Simulation summary

| compound | space group | system | theory | remark | result |
|---|---|---|---|---|---|
| CaRhIrSn2 | P4/nmm | (100) surface, 4.4 Å film | vdW-DF3-opt1 | doubtful: it includes the strain energy of another functional's geometry | surface energy γ 1.05 J/m2 |
| Ca1 Rh1 Sn2 | P2₁/m | - | r2SCAN+D3(BJ) | - | average volume per atom 21.7 A^3/atom |
| (100) Au1 Cu1 Sn1 surface | I4/mmm | 6.1-Å-thick slab | r2SCAN+SOC | doubtful: the k-mesh, or the interpolation on it, may be too coarse | WF 4.58 eV |
| YPd3AuB | P-31m | - | r2SCAN | - | lattice parameter a 5.448 Å; lattice parameter c 7.614 Å |
| (100) Al1 Zn7 surface | I4/mmm | 3.9-Å-thick slab | PBEsol | - | surface energy γ 1.07 J/m2 |
| Pd8AgTe2 | C2/m | (110) surface, 7.8 Å film | LDA | doubtful: it includes the strain energy of another functional's geometry | surface energy γ 1.62 J/m2 |
| (100) Cu1 K2 Se4 V1 surface | Fddd | 5.5-Å-thick slab | LDA | - | net spin moment 0.12 Bohr magnetons per atom |
| Cd3 Mg3 S5 Se1 | Pm | Ag substitutional on Mg (Ag_Mg) (site 3 of 3), site fraction 1/6 | HSE06 | - | computed width of the largest electronic gap close to EF 2.170 eV; computed E_gap (HOMO-LUMO) 0.059 eV; max. atomic spin moment ms 0.212 μB |
| TiMoSe3Te | P3m1 | neutral Te-on-Ti antisite, 24-atom cell, from the pure elements | HSE06+D3(BJ) | doubtful: it includes the strain energy of another functional's geometry | defect formation enthalpy ΔHf 4.55 eV |
| In1 O1 Ti3 | Cmcm | neutral Ti-on-In antisite defect (Ti_In), 30-site supercell | vdW-DF2 | - | mean density of states in a window of roughly ±0.4 eV centred on EF 0.781 states/eV per atom |
| VW3N4 | Pmm2 | - | PBEsol+DMFT | - | highest long-lived on-site d-electron moment in the paramagnetic (PM) phase 0.242 μB; max. d-shell μ_inst 1.759 μB |
| B1 Se1 Ta1 | R3̄m | neutral Ta vacancy (V_Ta), 24-atom cell, chemical potentials of the pure elements | r2SCAN+rVV10+SOC | - | defect formation enthalpy ΔHf 4.98 eV |